| Compound | System | Theory | Remark | Segregation energy relative to the film center (negative if favorable) [eV per Gd] |
|---|---|---|---|---|
| unsupported 6-cation-layer HfO₂ (1̄11) slab cleaved from the monoclinic P21/c phase | clean surfaces, 2 Gd substituting for Hf and 1 O vacancy per 44 Å² cell, dopants in the surface cation layer | r2SCAN on r2SCAN+rVV10 geometries | the same calculation in r2SCAN+rVV10 missed its lab check | -1.256 |
| substrate-free Hf₀.₅Zr₀.₅O₂ film with a thickness of 6 cation layers, cut parallel to the (001) plane of the polar Pca21 crystal | polar axis c, Hf and Zr in alternate planes, 1×2 cell, with 2 × (OH⁻ added on the positive face and H⁺ added on the negative face), doped with 2 Gd for Hf and 1 O vacancy per 53 Å² cell, dopants in the outermost cation layer at the polarization's positive face | r2SCAN on r2SCAN+rVV10 geometries | the same calculation in r2SCAN+rVV10 missed its lab check; includes a lasting rearrangement of the host; the doped film is only metastable with the dopants in the middle | -0.478 |